{"compound": "tetragonal HfTeF2", "space_group": "P4/mmm", "system": "-2% (001) biaxial strain", "method": "B3LYP", "calculated band gap [eV]": 0.72}
{"compound": "trigonal Al3PAsSb", "space_group": "P3m1", "system": "constrained to the Ga3PAsSb lattice", "method": "GGA-PBEsol", "calculated band gap [eV]": 0.37}
{"compound": "tetragonal HgPbF6", "space_group": "P4/mmm", "method": "PBE+D3(BJ)", "calculated band gap [eV]": 0.00}
{"compound": "monoclinic LiCo2GaO4", "space_group": "C2/m", "system": "+2% (001) biaxial strain", "method": "r²SCAN", "calculated band gap [eV]": 0.00}
{"compound": "GaSbSeTe2", "system": "atomically thin sheet, constrained to the InSbSeTe2 lattice", "method": "HSE03", "calculated band gap [eV]": 0.64}
{"compound": "chalcopyrite CuGaS2", "method": "HSE", "calculated band gap [eV]": 2.18, "measured": "band gap = 2.43 eV (chalcopyrite, 300 K)"}
{"compound": "W2SeTe3", "space_group": "P3m1", "system": "-0.8% biaxial strain in the (0001) plane", "method": "GGA-PBE", "calculated band gap [eV]": 0.74}
{"compound": "tetragonal BiAlO3", "space_group": "I4/mcm", "method": "PBE0@PBE", "calculated band gap [eV]": 3.28}